{"formula": "bare TiN(100)", "case": "band of the Mo-O stretch of O bonded to Mo and Ti (the higher in wavenumber of 2 such; one mode per cell) at the reacting site after the step MoO2Cl2 → MoO2Cl* + Cl*, 1.2 nm² cell", "xc": "PBEsol", "remark": "such values missed their lab check in r2SCAN+rVV10; the product may have lower forms", "vibrational frequency in the harmonic approximation [cm-1]": 799}
{"formula": "bixbyite In2O3", "sg": "Ia-3", "case": "Ga on In's site next to Si on In's site, charge +1, C1 symmetry, further mode above the host's phonon bands: the highest of 2, largest on an O with 3 In as neighbours", "xc": "r2SCAN", "vibrational frequency in the harmonic approximation [cm-1]": 671}
{"formula": "cubic ZnSe", "case": "vacancy–nitrogen defect pair (Va_Zn–N_Se), charge -2, C3v symmetry, local vibrational mode: the 2nd highest of 2", "xc": "PBEsol at r2SCAN's lattice", "harmonic wavenumber for a supercell of 64 lattice sites with single-k-point sampling [cm-1]": 299}
{"formula": "uncovered (0001) face of cobalt", "case": "band of the Mo-Cl stretch of Cl bonded to Mo (one mode per cell) at the reacting site after the step MoO2Cl2 → MoOCl2* + O*, 0.8 nm² cell", "xc": "rev-vdW-DF2", "remark": "such values missed their lab check in r2SCAN+rVV10; the product may have lower forms", "vibrational frequency in the harmonic approximation [cm-1]": 385}
{"formula": "wurtzite ZnO", "sg": "P6_3mc", "case": "vacancy–silicon defect pair (Va_Zn–Si_Zn), charge 0, C1 symmetry, local vibrational mode: the 2nd highest of 5 found about its light atoms, mainly a stretch of O-Si", "xc": "RPBE at r2SCAN's lattice", "remark": "its lab check passed, but had no case like this; further local modes may be missing", "vibrational frequency in the harmonic approximation [cm-1]": 809}
{"formula": "Si(100)-(2×1) with the dangling bond of each dimer atom saturated by H", "case": "band of the Si-H stretch of SiH bonded to three Si (the higher in wavenumber of 2 such; one mode per cell) at the reacting site after the step Si-H* + Hf(MeCp)2Me(OMe) → Si-Hf(MeCp)2(OMe)* + CH4, 1.2 nm² cell", "xc": "PBEsol", "remark": "the product may have lower forms", "vibrational frequency in the harmonic approximation [cm-1]": 2126}
{"formula": "uncovered (111) face of iridium", "case": "band of the antisymmetric C-H stretch of CH2 bonded to C and Ir (one mode per cell) at the reacting site after the step ZnEt2 → ZnEt* + Et*, 1.0 nm² cell", "xc": "r2SCAN+rVV10", "remark": "such values missed their lab check in r2SCAN+rVV10; noisy force constants; the product may have lower forms", "vibrational frequency in the harmonic approximation [cm-1]": 3059, "band position with Morse anharmonic correction [cm-1]": 2923, "ν̃_harm with H replaced by ²H [cm-1]": 2268}
{"formula": "amorphous InGaZnO4 surface carrying 6.9 × 10¹⁴ OH/cm²", "case": "band of the Ga-O stretch of O bonded to Ga and Si (one mode per cell) at the reacting site before the step O-SiH2(NHtBu)* + H2O → O-SiH2(OH)* + tBuNH2 (earlier: SiH2(NHtBu)2 binds at O-H and loses NHtBu as tBuNH2), 1.2 nm² cell", "xc": "rev-vdW-DF2", "remark": "such values missed their lab check in r2SCAN+rVV10; one small patch, and a learned potential made the glass", "vibrational frequency in the harmonic approximation [cm-1]": 516}
{"formula": "bare Ru(0001)", "case": "band of the umbrella of CH3 bonded to Pt (the higher in wavenumber of 2 such; one mode per cell) at the reacting site after the step Pt(MeCp)Me3 → C9H15Pt* + H* (Pt(MeCp)Me3 dissociates at a C-H bond of the ring's methyl), 1.0 nm² cell", "xc": "r2SCAN+rVV10", "remark": "such values missed their lab check in r2SCAN+rVV10; the product may have lower forms", "vibrational frequency in the harmonic approximation [cm-1]": 1281, "ν̃_harm with H replaced by ²H [cm-1]": 981}
{"formula": "(101)-oriented alpha-cristobalite SiO2 with 4.9 Q3 Si-OH surface sites per nm²", "case": "band of the skeletal bend at CH bonded to two C and Ru (mixed with the antisymmetric Ru-C stretch of CH bonded to two C and Ru; the higher in wavenumber of 2 such; one mode per cell) at the reacting site after the step Ru(chd)(CO)3 → Ru(chd)(CO)2* + CO (chd = 1,3-cyclohexadiene), 1.6 nm² cell", "xc": "rev-vdW-DF2", "remark": "such values missed their lab check in r2SCAN+rVV10; the product may have lower forms", "vibrational frequency in the harmonic approximation [cm-1]": 612}
{"formula": "uncovered (111) face of nickel", "case": "band of the symmetric Ni-Mo stretch of Mo bonded to Cl, three Ni and two O (mixed with the motion of the slab's own bonds; one mode per cell) at the reacting site after the step MoO2Cl2 → MoO2Cl* + Cl*, 0.8 nm² cell", "xc": "rev-vdW-DF2", "remark": "such values missed their lab check in r2SCAN+rVV10; the product may have lower forms", "vibrational frequency in the harmonic approximation [cm-1]": 297}
{"formula": "o-HfO2", "sg": "Pca2_1", "case": "hydrogen–scandium defect pair (H_i–Sc_Hf), charge -2, C1 symmetry, local vibrational mode: the 3rd highest of 3", "xc": "r2SCAN", "vibrational frequency in the harmonic approximation [cm-1]": 1108, "harmonic LVM frequency ω after D-for-H substitution at the defect [cm-1]": 840}
{"formula": "clean Si0.75Ge0.25(001)-2×1", "case": "band of the Si-H stretch of SiH bonded to three Si (one mode per cell) at the reacting site after the step AsH3(g) → AsH2* + H* (at the two atoms of one dimer (bare Si and bare Si)), 2.4 nm² cell", "xc": "rev-vdW-DF2", "remark": "the product may have lower forms", "vibrational frequency in the harmonic approximation [cm-1]": 2083}
{"formula": "amorphous Si3N4 surface carrying 4.3 × 10¹⁴ NH2/cm² and 4.3 × 10¹⁴ NH/cm²", "case": "band of the antisymmetric C-H stretch of CH3 bonded to N (the highest in wavenumber of 3 such; 2 modes per cell) at the reacting site after the step N-H* + Hf(NMe2)4 → N-Hf(NMe2)3* + HNMe2, 1.2 nm² cell", "xc": "rev-vdW-DF2", "remark": "such values missed their lab check in r2SCAN+rVV10; one small patch, and a learned potential made the glass; the product may have lower forms", "intensity-weighted ⟨ν̃_harm⟩ [cm-1]": 3044}
{"formula": "wurtzite GaN", "sg": "P6_3mc", "case": "vacancy–boron defect pair (Va_Ga–B_Ga), charge -2, C1 symmetry, local vibrational mode: the 5th highest of 5 found about its light atoms, mostly of atoms other than the defect's B, in a phonon gap", "xc": "r2SCAN", "remark": "its lab check passed, but had no case like this; the defect has a further local mode, which wasn't calculated", "vibrational frequency in the harmonic approximation [cm-1]": 361, "harmonic vibrational frequency with the defect's ¹¹B replaced by ¹⁰B [cm-1]": 362, "harmonic wavenumber after ¹⁴N → ¹⁵N isotope substitution at an N site 1.59 Å from the defect B atom [cm-1]": 354}
{"formula": "hydroxylated (0001) face of La2O3 in the hexagonal phase with an areal density of 10.0 OH per nm²", "case": "band of the bend of OH bonded to Hf and two La (the 3rd highest in wavenumber of 4 such; one mode per cell) at the reacting site before the step O-HfCl3* + H2O → O-HfCl2(OH)* + HCl (earlier: HfCl4 binds at O-H and loses Cl as HCl), 1.2 nm² cell", "xc": "PBEsol", "remark": "such values missed their lab check in r2SCAN+rVV10; one of several forms of this termination; less sure, as it couples to atoms that were held", "vibrational frequency in the harmonic approximation [cm-1]": 873}
{"formula": "cubic BAs", "case": "hydrogen–vacancy defect pair (H_i–Va_As), charge +1, C3v symmetry, local vibrational mode: the highest of 3 found about its light atoms, mainly a stretch of B-H", "xc": "HSE06 at r2SCAN's lattice", "harmonic wavenumber for a supercell of 64 lattice sites with single-k-point sampling [cm-1]": 2480}
{"formula": "surface-hydroxylated α-Al2O3(0001) with bridge-bonded OH at an areal density of 15.3 nm⁻²", "case": "band of the symmetric N-C stretch of CH3 bonded to N (mixed with the bend of OH bonded to two Al; rock of CH3 bonded to N; one mode per cell) at the reacting site after the step O-H* + SiMe2(NMe2)2 → O-SiMe2(NMe2)* + HNMe2, 1.4 nm² cell", "xc": "rev-vdW-DF2", "remark": "such values missed their lab check in r2SCAN+rVV10; the product may have lower forms", "vibrational frequency in the harmonic approximation [cm-1]": 958}
{"formula": "AlN(10-10) surface with each top-layer Al capped by one OH and each top-layer N by one H", "case": "gain peak (mostly the symmetric C-H stretch of CH3 bonded to N) in the infrared difference spectrum (after less before, reacting groups only, field normal to the surface, 20 cm-1 line width) of the step O-H* + Hf(NMe2)4 → O-Hf(NMe2)3* + HNMe2, 0.9 nm² cell", "xc": "r2SCAN+rVV10", "remark": "noisy force constants; the product may have lower forms", "vibrational frequency in the harmonic approximation [cm-1]": 2924}
{"formula": "ZB GaAs", "case": "selenium–carbon defect pair (Se_As–C_As), charge 0, Cs symmetry, local vibrational mode: the 3rd highest of 3, mainly a stretch of Ga-C", "xc": "RPBE at r2SCAN's lattice", "harmonic wavenumber for a supercell of 64 lattice sites with single-k-point sampling [cm-1]": 543}
{"formula": "uncovered (110) face of molybdenum", "case": "band of the rock of CH3 bonded to C (mixed with the skeletal bend at CH bonded to two C and N; the 7th highest in wavenumber of 8 such; one mode per cell) at the reacting site after the step SiH3(NiPr2) → SiH3* + NiPr2*, 1.1 nm² cell", "xc": "rev-vdW-DF2", "remark": "such values missed their lab check in r2SCAN+rVV10; the product may have lower forms", "vibrational frequency in the harmonic approximation [cm-1]": 404}
{"formula": "4H-SiC", "case": "silicon–carbon defect pair (Si_C–C_Si), 4H polytype, charge +1, Cs symmetry, local vibrational mode: the 3rd highest of 5, mostly of atoms other than the defect's C and Si, in a phonon gap", "xc": "r2SCAN", "remark": "its lab check passed, but had no case like this; less sure, as it changed much in a smaller cell", "vibrational frequency in the harmonic approximation [cm-1]": 709, "ω_harm (¹²C → ¹³C at the defect's C) [cm-1]": 708, "harmonic vibrational frequency with carbon-13 substituted for carbon-12 at a neighboring site 1.66 Å from the defect's carbon atom [cm-1]": 701}
{"formula": "clean germanium (100) surface with p(2×2) dimer buckling", "case": "band of the Mo-Ge stretch of Ge bonded to three Ge and Mo (mixed with the motion of the slab's own bonds; one mode per cell) at the reacting site after the step MoO2Cl* → MoO2* + Cl* (earlier: MoO2Cl2 dissociates at its bond to Cl), 1.3 nm² cell", "xc": "PBEsol", "remark": "the product may have lower forms", "vibrational frequency in the harmonic approximation [cm-1]": 314}
{"formula": "zinc-blende InP", "case": "oxygen–nitrogen defect pair (O_P–N_P), charge +1, Cs symmetry, local vibrational mode: the 2nd highest of 6", "xc": "PBEsol at r2SCAN's lattice", "remark": "the structure may be metastable in r2SCAN", "harmonic wavenumber for a supercell of 64 lattice sites with single-k-point sampling [cm-1]": 420}